At the r2SCAN fit to orders level, MnCuP (P4$_2$22) (transition: Néel) shows a Curie-Weiss temperature by the fit to orders of -1636 K.
According to r2SCAN, HfTaBe$_2$B$_2$ (P6$_3$/mmc) has a formation energy of -0.70 eV/atom.